Calculated properties

Within PET-OMat-S+D3(BJ) (machine-learned potential), MgCdZnS3 in P3m1 (-1.2% biaxial strain in the (0001) plane) is found to have a strain energy of 2.112 meV atom⁻¹ and a mean in-plane stress σ_∥ (positive = tensile) of -1.306 GPa.

Fe8PtNi3 in P-3m1 (+1.5% uniaxial strain parallel to [0001]) was studied in EAM (force field), where its strain energy equals 1.853 meV atom⁻¹ and its uniaxial tensile stress (negative in compression) equals 3.350 GPa.

SrZrCo4Ge4 in C2/m (biaxially strained by +2.25% in the (010) plane, cell otherwise fixed) was studied in DFT-PBEsol (remark: doubtful), where its strain energy equals 13.73 meV atom⁻¹.

Within PW91, ordered In0.5Ga0.5P in P3m1 ((0001) in-plane biaxial strain of -1.6%) is found to have a strain energy of 5.566 meV atom⁻¹ and a mean in-plane stress σ_∥ (positive = tensile) of -2.414 GPa.

WMoSSe3 in P3m1 (+1.6% uniaxial strain parallel to [11-20]) was studied in PBE+D3(BJ), where its strain energy equals 2.750 meV atom⁻¹ and its uniaxial tensile stress (negative in compression) equals 2.907 GPa.

Within MACE-MPA-0+D3(BJ) (machine-learned potential), KLaTi2O6 in Amm2 (+1% uniaxial strain parallel to [001]) (remark: doubtful) is found to have a strain energy of 0.922 meV atom⁻¹ and a uniaxial tensile stress (negative in compression) of 2.232 GPa.

WMo in C2/m (+1.5% uniaxial strain along [010]) was studied in EAM (force field), where its strain energy equals 3.944 meV atom⁻¹ and its uniaxial tensile stress (negative in compression) equals 5.340 GPa.

Cd6S3Se2Te in Cm (uniaxial ε_[001] = -1.5%, ε_⊥ = 0) was studied in DFT-PBEsol, where its strain energy equals 1.763 meV atom⁻¹ and its uniaxial tensile stress (negative in compression) equals -1.105 GPa.

Within PET-OMAD-S (machine-learned potential), Ti4Si3Ge in P2/m (+2% biaxial strain in the (100) plane, other dimensions held) is found to have a strain energy of 11.60 meV atom⁻¹ and a mean in-plane stress σ_∥ (positive = tensile) of 6.259 GPa.

MoReS2Te2 in Imm2 (biaxially strained by +3% in the (001) plane, cell otherwise fixed) was studied in PET-OMAD-S (machine-learned potential), where its strain energy equals 17.15 meV atom⁻¹ and its mean in-plane stress σ_∥ (positive = tensile) equals 3.943 GPa.

ordered PtGe0.125Si0.875 in Pm (+4.5% [100]/[001] shear strain) was studied in MACE-MPA-0 (machine-learned potential), where its strain energy equals 9.053 meV atom⁻¹ and its tangential stress equals 4.136 GPa.

Within r2SCAN+rVV10, K2ClBr in R-3m (-3% biaxial strain in the (0001) plane, other dimensions held) is found to have a strain energy of 9.159 meV atom⁻¹ and a mean in-plane stress σ_∥ (positive = tensile) of -1.480 GPa.

Within MACE-MPA-0 (machine-learned potential), ordered Si0.125Ge0.875 in Pmm2 (+0.75% [100]/[010] shear strain) is found to have a strain energy of 0.123 meV atom⁻¹ and a tangential stress of 0.229 GPa.

YIn3N4 in Cmmm (biaxially strained by +1.5% in the (100) plane, cell otherwise fixed) was studied in MACE-MPA-0 (machine-learned potential), where its strain energy equals 6.757 meV atom⁻¹ and its mean in-plane stress σ_∥ (positive = tensile) equals 5.206 GPa.

Within DFT-PBE, MoCr2Si6 in C222 (biaxially strained by -2.4% in the (001) plane, cell otherwise fixed) is found to have a strain energy of 23.01 meV atom⁻¹ and a mean in-plane stress σ_∥ (positive = tensile) of -12.98 GPa.

Within DFT-PBE, TiTaNb5Ru7 in Amm2 (+2% uniaxial strain along [100], other dimensions held) (remark: doubtful) is found to have a strain energy of 7.347 meV atom⁻¹.

AlBN2 in P-4m2 (-1% biaxial strain in the (100) plane) was studied in PET-OMAD-S+D3(BJ) (machine-learned potential), where its strain energy equals 3.200 meV atom⁻¹ and its mean in-plane stress σ_∥ (positive = tensile) equals -6.677 GPa.

Within DFT-PBEsol, ordered Si0.25Ge0.75 in P-6m2 (uniaxial ε_[1-100] = +2%, ε_⊥ = 0) is found to have a strain energy of 4.110 meV atom⁻¹ and a uniaxial tensile stress (negative in compression) of 2.925 GPa.

Sn7Ge3Si6 in Pm (+3% biaxial strain in the (010) plane) was studied in PET-MAD-S 1.6 (machine-learned potential), where its strain energy equals 15.86 meV atom⁻¹ and its mean in-plane stress σ_∥ (positive = tensile) equals 3.058 GPa.

Mg2ZnO3 in P3m1 ((0001) in-plane biaxial strain of +0.8%) was studied in rigid-ion Morse (force field), where its strain energy equals 0.610 meV atom⁻¹ and its mean in-plane stress σ_∥ (positive = tensile) equals 0.982 GPa.

Ge2Si in C2/m ((001) in-plane biaxial strain of -0.5%) was studied in DFT-PBE, where its strain energy equals 0.529 meV atom⁻¹ and its mean in-plane stress σ_∥ (positive = tensile) equals -0.774 GPa.

W2MoO9 in Cmmm (+2.25% shear strain between [001] and [100]) was studied in DFT-PBEsol, where its strain energy equals 1.377 meV atom⁻¹ and its tangential stress equals 1.346 GPa.

W2MoS3Se3 in Cm ((001) in-plane biaxial strain of +0.75%) was studied in GFN1-xTB (tight binding), where its strain energy equals 1.265 meV atom⁻¹ and its mean in-plane stress σ_∥ (positive = tensile) equals 1.479 GPa.

In2GaAl3N6 in Cm ((001) in-plane biaxial strain of +0.75%) was studied in DFT-PBE, where its strain energy equals 1.242 meV atom⁻¹ and its mean in-plane stress σ_∥ (positive = tensile) equals 2.203 GPa.

BaGaGeH in P3m1 (biaxially strained by +4.5% in the (11-20) plane, cell otherwise fixed) was studied in DFT (r2SCAN), where its strain energy equals 27.38 meV atom⁻¹ and its mean in-plane stress σ_∥ (positive = tensile) equals 4.246 GPa.

trigonal Se in P3221 (-1.5% uniaxial strain along [1-100]) was studied in PBE+D3(BJ), where its strain energy equals 0.446 meV atom⁻¹ and its uniaxial tensile stress (negative in compression) equals -0.355 GPa.

bulk Janus 3R-MoSSe (+2% uniaxial strain parallel to [11-20]) was studied in SevenNet-l3i5+D3(BJ) (machine-learned potential), where its strain energy equals 2.826 meV atom⁻¹ and its uniaxial tensile stress (negative in compression) equals 2.453 GPa.

Within DFT-PBEsol, CSi3 in P3m1 (+1.2% uniaxial strain parallel to [0001]) (remark: doubtful) is found to have a strain energy of 0.998 meV atom⁻¹.

ordered GeS0.125Se0.875 in Cm (-1.5% uniaxial strain parallel to [010]) was studied in rev-vdW-DF2, where its strain energy equals 0.857 meV atom⁻¹ and its uniaxial tensile stress (negative in compression) equals -0.786 GPa.

Within DFT-PBEsol, CdHgSTe in P3m1 ((0001) in-plane biaxial strain of -2%) is found to have a strain energy of 6.129 meV atom⁻¹ and a mean in-plane stress σ_∥ (positive = tensile) of -1.608 GPa.

Within rigid-ion Morse (force field), ZnSiO3 in Cm ((001) in-plane biaxial strain of +1%) is found to have a strain energy of 2.099 meV atom⁻¹ and a mean in-plane stress σ_∥ (positive = tensile) of 3.317 GPa.

Within DFT (r2SCAN), In2GaAlSb4 in Pmm2 (+3% uniaxial strain parallel to [010]) is found to have a strain energy of 6.081 meV atom⁻¹ and a uniaxial tensile stress (negative in compression) of 1.994 GPa.